Calculations on a Mo_Hf center in monoclinic HfO2 (q = -1, S = 3/2, approximately C1 symmetry) with DD-PBE0 on HSE06 geometries yield a net spin on all the Hf atoms of 0.07 electrons, a net spin on all the Mo atoms of 2.43 electrons and a net spin on all the O atoms of 0.50 electrons.